Formula  Symmetry  System  Theory  Remark  Pressure coefficient of the (+3/+1) charge transition level with respect to the valence band edge [meV/GPa]  Linear pressure coefficient of E_CBM − ε(+3/+1) [meV/GPa]
bixbyite In2O3  Ia-3  W_{In}–O_{i} complex, global-minimum configuration found for each charge state  DFT-HSE06  an unsure charge correction; not checked against measurements  -19  56